Computed values

compound & symmetry & system & method & remark & result & lab value \\
\hline
Ga$_{2}$NAs & P3m1, #156 & +1% (0001) biaxial strain & DFT-LDA & - & electronic DOS in a window of about ±0.2 eV centered on the Fermi energy 0.132 states/eV per atom; elastic strain energy 2.002 meV per atom; mean in-plane stress σ$_{∥}$ (positive = tensile) 2.019 GPa & - \\
CoNiCuAl$_{2}$ & P3m1, #156 & [0001], [1$\bar{1}$00] shear strain component = +1.5% & r2SCAN meta-GGA & - & electronic DOS in a window of about ±0.2 eV centered on the Fermi energy 0.541 states/eV per atom; elastic strain energy 0.466 meV per atom; shear stress component 0.770 GPa & - \\
ScTaB$_{4}$ & P6/mmm, #191 & cell parameters taken from ScVB$_{4}$ & LDA (VWN) & - & electronic DOS in a window of about ±0.2 eV centered on the Fermi energy 0.143 states/eV per atom & - \\
V$_{3}$C$_{2}$N & Immm, #71 & +0.5% (001) biaxial strain & HISS & - & electronic DOS in a window of about ±0.2 eV centered on the Fermi energy 0.376 states/eV per atom; elastic strain energy 1.039 meV per atom; mean in-plane stress σ$_{∥}$ (positive = tensile) 3.906 GPa & - \\
L12 CrPt3 & Pm-3m & +1.5% biaxial strain in the (110) plane & DFT (PBEsol) & - & electronic DOS in a window of about ±0.2 eV centered on the Fermi energy 1.216 states/eV per atom; mean magnitude of the group velocity on the Fermi surface 2.911 10⁵ m/s; spin polarization ratio near the Fermi energy 58.19 %; largest on-site spin moment 2.712 μB; elastic strain energy 9.335 meV per atom; mean in-plane stress σ$_{∥}$ (positive = tensile) 6.795 GPa & unstrained CrPt3 (Pm-3m): ordered moment = 2.22 μB (for Cr, 300 K, ordered alloy) \\
ordered Sn$_{0.25}$Si$_{0.75}$ & P$\bar{6}$m2, #187 & ε_[0001] = -0.5%, uniaxial & DFT-LDA & - & electronic DOS in a window of about ±0.2 eV centered on the Fermi energy 0.109 states/eV per atom & - \\
LiAuTe & F-43m & - & optB88-vdW & - & electronic DOS in a window of about ±0.2 eV centered on the Fermi energy 0.032 states/eV per atom; G$_{H}$ 16.17 GPa; Young's modulus (Voigt–Reuss–Hill average) 43.76 GPa; elastic tensor component C$_{11}$ 61.18 GPa; elastic tensor component C$_{12}$ 43.87 GPa; elastic tensor component C$_{44}$ 24.55 GPa & - \\
PtNiSe$_{4}$ & C2/m, #12 & cell parameters taken from PtNiS$_{4}$ & DFT-LDA & - & electronic DOS in a window of about ±0.2 eV centered on the Fermi energy 0.434 states/eV per atom & - \\
MgPt2Ni & Cmmm & +4.5% shear strain between [010] and [100] & r²SCAN+SOC & - & electronic DOS in a window of about ±0.2 eV centered on the Fermi energy 0.645 states/eV per atom; largest on-site spin moment 0.824 μB; highest atom-resolved orbital moment m$_{L}$ in absolute value 0.036 μB & - \\
Fe$_{2}$Si & P$\bar{3}$m1, #164 & - & PBEsol+SOC & - & electronic DOS in a window of about ±0.2 eV centered on the Fermi energy 0.586 states/eV per atom; largest on-site spin moment 2.516 μB; highest atom-resolved orbital moment m$_{L}$ in absolute value 0.044 μB & - \\
Mg$_{6}$InSn & P$\bar{6}$m2, #187 & - & AM05 & - & electronic DOS in a window of about ±0.2 eV centered on the Fermi energy 0.379 states/eV per atom & - \\
PtB & Pnma & - & DFT (PBEsol) & - & electronic DOS in a window of about ±0.2 eV centered on the Fermi energy 0.181 states/eV per atom & - \\
Pd5In & P-62m & on the lattice of Ag5In & r²SCAN+rVV10 & - & electronic DOS in a window of about ±0.2 eV centered on the Fermi energy 0.837 states/eV per atom & - \\
Cu$_{3}$ScS$_{4}$ & Cmmm, #65 & - & DFT (PBEsol) & - & electronic DOS in a window of about ±0.2 eV centered on the Fermi energy 0.532 states/eV per atom & - \\
TaAg2Al3 & P4mm & - & HSE06 hybrid DFT & - & electronic DOS in a window of about ±0.2 eV centered on the Fermi energy 0.382 states/eV per atom & - \\
TiMoC & R$\bar{3}$m, #166 & cell parameters taken from TiNbC & SG4 & - & electronic DOS in a window of about ±0.2 eV centered on the Fermi energy 0.906 states/eV per atom & - \\
SrHg3Ga & I4mm & - & HSE12 & - & electronic DOS in a window of about ±0.2 eV centered on the Fermi energy 0.353 states/eV per atom & - \\
BaAu$_{2}$In$_{2}$ & I4/mmm, #139 & - & SOGGA & - & electronic DOS in a window of about ±0.2 eV centered on the Fermi energy 0.586 states/eV per atom & - \\
LaCuIn & P6$_{3}$/mmc, #194 & - & r2SCAN meta-GGA & doubtful: it relaxed to a cell whose proportions differ from the given one's by over 8% & electronic DOS in a window of about ±0.2 eV centered on the Fermi energy 0.933 states/eV per atom; G$_{H}$ 22.90 GPa; Young's modulus (Voigt–Reuss–Hill average) 60.81 GPa; elastic tensor component C$_{11}$ 114.7 GPa; elastic tensor component C$_{12}$ 59.99 GPa; elastic tensor component C$_{13}$ 45.62 GPa & - \\
NbW4Mo & C2/m & +3% uniaxial strain along [010], other dimensions held & r2SCAN meta-GGA & - & electronic DOS in a window of about ±0.2 eV centered on the Fermi energy 0.379 states/eV per atom; elastic strain energy 19.70 meV per atom; uniaxial stress σ (positive in tension) 12.52 GPa & - \\
RuAu & P4/nmm & on the lattice of NiAu & DFT-LDA & - & electronic DOS in a window of about ±0.2 eV centered on the Fermi energy 0.901 states/eV per atom; mean magnitude of the group velocity on the Fermi surface 3.752 10⁵ m/s & - \\
Mg$_{2}$ZnIn & Cmmm, #65 & cell parameters taken from Mg$_{2}$AuIn & r²SCAN+rVV10 & - & electronic DOS in a window of about ±0.2 eV centered on the Fermi energy 0.364 states/eV per atom & - \\
ordered Mg$_{0.5}$Zn$_{0.5}$Ag & Fm$\bar{3}$m, #225 & - & r2SCAN meta-GGA & - & electronic DOS in a window of about ±0.2 eV centered on the Fermi energy 0.248 states/eV per atom; mean magnitude of the group velocity on the Fermi surface 14.00 10⁵ m/s; direction-averaged ω$_{p}$ 8.911 eV; ρ$_{0λ}$ averaged over transport directions 8.855 10⁻¹⁶ Ω m² & - \\
PtIn$_{2}$ & I4/mcm, #140 & - & optB88-vdW & doubtful & electronic DOS in a window of about ±0.2 eV centered on the Fermi energy 0.372 states/eV per atom & - \\